Calculated properties

BaSr<sub>3</sub>Pd (I4mm, #107), neutral missing strontium atom (9-fold site), 25 atoms/cell / HSE06 / DOS within ~0.4 eV of E<sub>F</sub> 0.692 states/eV per atom
tungsten, substitutional gadolinium, 1 out of 32 / SevenNet-0 (machine-learned potential) / substitutional energy 1.56 eV
Ti<sub>9</sub>In<sub>2</sub>Pd<sub>16</sub> (Cm, #8), small pair separation / HSE06 (remark: doubtful: it includes the strain energy of another functional's geometry) / energy change ΔE on forming the pair from isolated defects 0.893 eV
ZnN<sub>6</sub> (C2, #5), magnesium atom occupying a zinc lattice site, 1 out of 6 / AM05 (remark: doubtful: it includes the strain energy of another functional's geometry) / substitutional energy -2.04 eV
MgZr<sub>2</sub> (C2/m, #12) / r²SCAN / lattice parameter a 5.603 Å / b-axis lattice constant 3.238 Å / unit-cell parameter c 7.998 Å
Sc<sub>3</sub>InO (Pm-3m, #221), neutral missing indium atom, 35 atoms/cell / HSE06 / DOS within ~0.4 eV of E<sub>F</sub> 0.534 states/eV per atom
LaYAuZn(110) (P4mm, #99), 7.7 Å thick film / HSE06 (remark: doubtful) / DOS within ~0.2 eV of E<sub>F</sub> 0.667 states/eV per atom
Ir<sub>3</sub>RhAl<sub>4</sub>(100) (I4/mmm, #139), 10.6 Å thick film / r²SCAN / mean NN distance 2.536 Å / film thickness t from the outermost nuclear positions 8.704 Å / closest atom–atom distance 2.483 Å